Computed values

orthorhombic SrPbHf2O6 (space group Imm2), ε_biax = -0.75% in the (100) plane by HSE06 -> lattice parameter a 5.816 Å, b 8.060 Å, cell parameter along the c axis 5.770 Å, calculated density 9.182 g/cm^3, mean nearest-neighbor separation 2.156 Å, minimum first-shell distance around O 2.054 Å
tetragonal BeCdPb2As4 (space group I-4) by HSE06 -> electronic density of states near the Fermi level (within about 0.2 eV) 0.017 states/eV per atom